Within HSE06 hybrid DFT, a N-on-O substitution (N_O) in monoclinic ZrO2 (space group P21/c) (at the O site with 3 Zr neighbors (average distance 2.09 Å), spin moment 1 μB in the +4 charge state and 0 μB in the +3 charge state, with the +4 charge state in a metastable structure) (remark: it has rearranged away from the named sites; one charge is never the lowest (negative U); the spin is unsure; the host also self-traps holes; such energies were too low in their lab check) is found to have a vertical emission energy for radiative hole capture at charge state +3 of 0.14 eV and a vertical photoionisation energy for hole release from charge state +4 of 2.78 eV.

A Cd-on-Ce substitution (Cd_Ce) in ceria (CeO2) was studied in DD-RSH-CAM (remark: this charge state isn't settled), where its nearest-neighbour distance d_NN of Cd (neighbour: O), charge +4 equals 2.21 angstrom, its cadmium displacement from the lattice site in the +4 charge state equals 0.53 angstrom, its nearest-neighbour distance d_NN of Cd (neighbour: O), charge +1 equals 2.20 angstrom, its cadmium displacement from the lattice site in the +1 charge state equals 0.47 angstrom, its nearest-neighbour distance d_NN of Cd (neighbour: O), charge 0 equals 2.16 angstrom and its cadmium displacement from the lattice site in the 0 charge state equals 0.35 angstrom.

Within r2SCAN+rVV10, the band of the antisymmetric C-H stretch of CH3 bonded to C (4 modes per cell) at the reacting site after the step ZnEt2 → ZnEt* + Et* on clean Ru(0001) (cell area 1.0 nm²) (remark: not checked against measurements; the product may have lower forms) is found to have an IR intensity per cell with the field normal to the surface of 24 km/mol.

Within r2SCAN meta-GGA, a Ga atom (bonded to 4 O; 3.96 Å from the defect) at an O vacancy with one H 2.4 Å away (charge -1; as H on metal; the missing O was bonded to 2 In, 1 Ga and 1 Zn; the metals nearest to the vacant site are In at 1.7 Å, Ga at 1.9 Å, Zn at 2.3 Å, In at 2.6 Å and Zn at 3.4 Å) in amorphous InGaZnO_x (In/Ga/Zn molar ratio 1/3/6) (remark: such values missed their lab check; a learned potential made the glass; it may ionize in a larger cell; metals trap two of the electrons, and in HSE06 such forms are almost never as stable as charge +1) is found to have a ⁷¹Ga QCC (C_Q) of -25.6 MHz and a quadrupolar asymmetry parameter η_Q of 0.82.

O on P's site next to a vacancy of In in zinc-blende InP (space group F-43m) (charge -2, C3v symmetry, local vibrational mode: the 2nd highest of 2, in a phonon gap) was studied in r2SCAN meta-GGA (remark: its lab check passed, but had no case like this; the cell may be too small), where its harmonic ¹⁶O → ¹⁸O isotope shift for the defect O atom equals -10.5 cm-1.

gaseous IrCl2 (name: iridium dichloride) was studied in binary-encounter-Bethe (BEB) theory on G0W0 levels//ωB97X-D3(BJ) (remark: not checked against measurements), where its total electron impact ionisation cross-section at 70 eV equals 12.7 Å², its total electron impact ionisation cross-section at 100 eV equals 12.2 Å², its total electron impact ionisation cross-section at 200 eV equals 9.61 Å², its total electron impact ionisation cross-section at 500 eV equals 5.61 Å² and its total electron impact ionisation cross-section at 1000 eV equals 3.39 Å².

Diffusion of interstitial S in tetragonal WSi2 (space group I4/mmm) ([001] direction, where diffusivity is lowest) was studied in r2SCAN + harmonic transition-state theory (remark: not checked against measurements; most of the impurity would be trapped at vacancies, so a measured diffusivity would be lower), where its log₁₀ D (D in m²/s) at 100 °C equals -30.5, its log₁₀ D (D in m²/s) at 400 °C equals -19.2, its log₁₀ D (D in m²/s) at 800 °C equals -13.9, its activation energy for diffusion from the Arrhenius slope at 400 °C equals 1.88 eV and its base-10 logarithm of the Arrhenius prefactor for diffusion in m²/s at 400 °C equals -5.1.

Within RPBE//rev-vdW-DF2, the reaction SiH2Cl2* → SiHCl2* + H* on Si-terminated CoSi2(111) precovered with 4.0 (Cp) per nm² (surface cell area 1.49 nm²) (remark: the layer has a lower arrangement that the search missed; the layer rearranges into a higher form than its reference, and a lower one may exist) is found to have a transition-state energy referenced to the vapor-phase reactant of 1.99 eV.

Within ωB97X-D3(BJ), the reactant complex of the gas-phase oxidative addition Rh(Me-amd)(CO) + SiH2Cl2 → RhH(Me-amd)(SiHCl2)(CO) (singlet; Me-amd: N,N'-dimethylacetamidinate) is found to have a S − ΣS(free reactants) at 298 K, 1 bar of -174.5 J/(mol K), a d(Rh–Cl) of the additional bond between the reactants of 2.39 angstrom, a bond order (Mayer) of the additional Rh···Cl bonding interaction between the reactants of 0.47 and an overall charge on the first reactant's atoms by Hirshfeld (stockholder) partitioning of 0.09 e.

Within r2SCAN meta-GGA, a Ga atom (bonded to 4 O; 3.74 Å from the defect) at an O vacancy (charge 0; the missing O was bonded to 1 In, 1 Ga and 1 Zn; nearest metals Ga at 1.6 Å, Zn at 1.6 Å, In at 1.9 Å, Ga at 3.5 Å and Ga at 3.6 Å) in InGaZnO4 quenched into the amorphous state at 3 K ps⁻¹ (remark: such values missed their lab check; a learned potential made the glass) is found to have a ⁷¹Ga QCC (C_Q) of -25.2 MHz and a quadrupolar asymmetry parameter η_Q of 0.54.

Within G0W0@ωB97X-D3(BJ)//ωB97X-D3(BJ), gaseous NbCl5(NMe3) (name: pentachloro(trimethylamine)niobium) (remark: not checked against measurements) is found to have an IE of occupied level 19, numbered from the top with degenerate levels merged of 29.7 eV.

the reaction Al(CH3)3* → Al(CH3)2* + CH3* on Al-terminated γ-TiAl(110) precovered with 19.0 Ti per nm² (surface cell area 1.37 nm²) was studied in rev-vdW-DF2 (remark: the barrier may be too high, as the path starts above the reactants' lowest state; the surface itself rearranges; the layer rearranges into a lower form than its reference), where its r(Al···C) of the scissile bond in the transition structure equals 2.59 angstrom, its transition-state imaginary-mode wavenumber with immobile slab atoms, sign dropped equals 34 cm-1 and its ΔZPE‡ (forward) equals -0.07 eV.

Within r2SCAN+rVV10, initially bare diamond(100), with symmetric dimers (2×1), after adsorbing 4.0 HCl per nm² (1.01 nm² surface cell) (remark: from a provisional projection; r2SCAN+rVV10's magnetism here may be an artefact) is found to have an avg. ICOHP (C–C back bonds, intact), before modification, surface C binding 1 added Cl of -12.84 eV and an average back-bond ICOHP to C after surface modification (unbroken bonds, surface C with 1 added Cl) of -10.23 eV.

Within DFT-LDA, planar-constrained hexagonal h-GaN with 33.3% of the cations replaced by Ca and 16.7% by Nb (σ = 0, single SQS configuration, Ga24Ca16Nb8N48) (remark: not checked against measurements) is found to have a lattice parameter a of 3.641 angstrom and a cell length c of 4.455 angstrom.

the aqueous equilibrium [Co(C2HO4)(H2O)5]²⁺ ⇌ [Co(C2O4)(H2O)4]⁺ + H2O + H⁺ (ligand, in any protonation state: oxalate) was studied in ωB97M-V/C-PCM//B3LYP-D4 with no outer waters and a literature proton hydration energy (remark: the same calculation in ωB97M-V/SMD missed its lab check), where its −log K_a at 25 °C equals -16.4.

Within r2SCAN+rVV10, Sc-doped monoclinic ZrO2 (P21/c) with Sc on 12.5% of cation sites and charge-compensating vacancies on 3.12% of O sites (in-plane lattice fixed to the polar phase's (001) plane at -2% biaxial strain, most stable orientation of this phase, one Zr28Sc4O62 special quasirandom structure) is found to have a mean Born effective charge on Sc atoms of 3.92 e, a mean Born effective charge on Zr atoms of 5.25 e and a mean Born effective charge on O atoms of -2.62 e.

Vacancy-assisted Ga migration in hexagonal Ti3SiC2 (space group P63/mmc) (on the Si sublattice, in a pair with one Si vacancy) was studied in RPBE on r2SCAN geometries (remark: not checked against measurements; activation energies built on it missed their lab check), where its migration barrier within the (001) plane equals 0.86 eV and its maximum saddle-point energy of the dopant-moving jumps, with the lowest dopant–vacancy pair as zero equals 0.86 eV.

A Mg–Ta defect pair (Mg_Hf–Ta_Hf) in orthorhombic HfO2 (space group Pca21) (charge -2, spin 1/2, about C1 symmetry, nucleus: O with 2 Hf at 2.04 to 2.11 Å and 1 Ta at 2.13 Å, 2.13 Å from the atom with the most spin) was studied in r2SCAN on HSE06 geometries (remark: the electron may be partly the host's own; in a test radical the isotropic part was over 25% off the all-electron value), where its Fermi contact hyperfine coupling a_iso of ¹⁷O equals -7.10 MHz and its ¹⁷O dipolar hyperfine coupling T (A∥ = a_iso + 2T) equals -3.41 MHz.

A Zn atom (bonded to 4 O; 3.32 Å from the defect) at an O vacancy holding one H (charge -1; as H on metal; the missing O was bonded to 1 Ga and 2 Zn; nearest metals Zn at 1.4 Å, Ga at 1.6 Å, Zn at 2.3 Å, Zn at 3.2 Å and Zn at 3.3 Å) in a-Ga-Zn-O (cation ratio Ga:Zn = 1:2) was studied in r2SCAN meta-GGA (remark: such values missed their lab check; a learned potential made the glass; metals trap two of the electrons, and in HSE06 such forms are almost never as stable as charge +1; the sign means little, as η is near 1), where its ⁶⁷Zn quadrupole coupling constant (C_Q) equals -18.2 MHz and its quadrupolar asymmetry parameter η_Q equals 0.91.

a freestanding (100)-oriented Hf0.5Zr0.5O2 thin film 6 cation layers thick, cut from the ferroelectric orthorhombic Pca2_1 phase (polarized along c, alternating planes of hafnium and zirconium, 1 oxygen per 26 Å² of each face exchanged for 2 chlorine apiece) was studied in HSE06 on r2SCAN+rVV10 geometries (remark: not checked against measurements; the k-mesh can miss a band edge), where its electron affinity (positive polarization face) equals 3.81 eV.

The etch step NF3(g) → 2 F (each on 1 Ti) + NF (on 1 O), with the surface's Ti-O and Ti-O parted (NF3 breaking its N-F bond) on bare anatase TiO2(001) (1.28 nm² cell) was studied in ωB97M-V//r2SCAN+rVV10 (remark: not checked against measurements; the surface is metastable, as it has a lower form), where its reaction barrier with respect to the adsorbed reactant equals 0.59 eV, its energy of the transition state relative to the isolated reactants equals 0.24 eV, its reverse activation energy equals 5.20 eV and its overall activation barrier (maximum energy increase from any state to a subsequent one) equals 0.59 eV.

HfS2 (P-3m1) with 5.56% of the S sites occupied by N (1.7×10²¹ cm⁻³) (non-SOC calculation, bulk layered phase, ordered array of charge-neutral dopants, undoped lattice constants from r2SCAN+rVV10) was studied in HSE06 on r2SCAN+rVV10 geometries (remark: not checked against measurements), where its number of valence-band holes per acceptor equals 1 and its calculated energy gap of the pure host crystal equals 1.850 eV.

Within r2SCAN-D4//ωB97X-D3(BJ), the gas-phase dissociative ionization e⁻ + Ti(CH2tBu)Cl3 → TiCl3⁺ + CH2tBu + 2 e⁻ (remark: not checked against measurements) is found to have a thermochemical threshold at 0 K of 10.86 eV.

the reaction Al(C2H5)2(acac)* → Al(C2H5)2* + acac* on Al/Cu-terminated θ-CuAl2(101) (acac: acetylacetonate) was studied in harmonic transition-state theory on RPBE//rev-vdW-DF2 (remark: the barrier may be far too high, as the path may not begin at the reactant's lowest pose; DFT didn't follow the whole path; the reactant is unbound in this method, so this means little), where its log10 of the forward rate constant in s⁻¹ at 200 °C equals 8.8, its log10 of the forward rate constant in s⁻¹ at 300 °C equals 9.7 and its log10 of the forward rate constant in s⁻¹ at 400 °C equals 10.4.